formula	space group	case	method	remark	result
AgCo2Cu	I4/mmm	-	optB86b-vdW+SOC	-	density of states within about 0.2 eV of the Fermi energy 1.125 states/eV per atom; largest atomic spin magnetic moment 1.736 μ_B; largest orbital moment magnitude on any atom 0.109 μ_B
SbVZr	-	(100) thin film, about 8 Å thick (on the ordered crystal's own axes), with Bi for the outermost Sb	r2SCAN	doubtful: the cells may be in different spin or electronic states, so their differences needn't come from the stated change	work function φ 4.16 eV
(1 0 0)-oriented Ag5Cu3 surface	C2/m	13.5 Å film	LDA	-	work function φ 4.56 eV
ordered Ba2.75Sr0.25Zn3Ga	P1	-	PBEsol	-	density of states within about 0.4 eV of the Fermi energy 0.818 states/eV per atom